Simulation summary

Q: What does PET-OMat-S (machine-learned potential) give for Zn2Mg2BaGe2 (R-3m)?
A: The incompressibility is 40 GPa.

Q: What does DFT (PBEsol) give for Pb4SSe2Te (R3m)?
A: The incompressibility is 53 GPa.

Task: estimate the PET-OMat-S (machine-learned potential) result for Sr2Ca2MgCdP4 (Cm).
Answer: incompressibility 44 GPa

Q: What does rev-vdW-DF2 give for ZnAuCsSe2 (Cmme)?
A: The incompressibility is 24 GPa.